ordered In0.25Ga0.75N in Cm, face: (0 1 0) by a search for surface states (r2SCAN+rVV10) → calculated part of the gap that surface states fill 0.04 eV, calculated reach of filled surface states into the gap 0.00 eV, calculated reach of empty surface states into the gap 0.04 eV
ordered Mg0.5Cd0.5Te in P-4m2 by r2SCAN meta-GGA → bulk modulus 39 GPa
CoAs in Pnma, (011) surface plane by r2SCAN meta-GGA → adsorption energy of whole H2O in r2SCAN -0.33 eV
elpasolite Cs2NaGdBr6 by r2SCAN meta-GGA → shear modulus 10 GPa, Young's modulus 25 GPa
Sc2Zr3N4 in P-3m1, boron interstitial by r2SCAN meta-GGA → binding energy of one added B atom 1.03 eV, volume that one added B atom takes up 5.7 Å³, change of the cell's net moment with one B atom added -3.7 μB
UPd2Al3 in P6/mmm, (21-31) surface plane by r2SCAN meta-GGA → work function 4.0 eV
Ba8Bi15TaO48 in P312 by r2SCAN meta-GGA → formation energy -1.6 eV per atom
Sc5Hf in P-62m, no spin by r2SCAN meta-GGA → volume 24 Å³ per atom
Hf3Te2 in I4/mmm, (001) surface plane by r2SCAN+rVV10 → work function 4.1 eV
Pb23SnO24 in Amm2, (102) surface plane by r2SCAN+rVV10 → surface energy 0.4 J/m²
Mg9V10O24 in P-1 by r2SCAN+U → shear modulus 75 GPa, Young's modulus 196 GPa
V2Cu in P21/m, (010) surface plane by r2SCAN meta-GGA → work function 4.8 eV
Ba2BiInO6 in Fm-3m by r2SCAN meta-GGA → formation energy -2.1 eV per atom
Ca3Ga2P4 in C2/c, (100) surface plane by r2SCAN+rVV10 → surface energy 0.8 J/m²
La4BiTe3 in I4/mmm, (100) surface plane by r2SCAN+rVV10 → surface energy 0.6 J/m²
CdAl10O16 in R3m by r2SCAN meta-GGA → magnetic moment 0.0 μB per atom